Simulation summary

| crystal | space group | system | functional | computed band gap [eV] |
|---|---|---|---|---|
| YPt$_{3}$P | P4mm | ε$_{biax}$ = -3% in the (001) plane | HSE | 0.00 |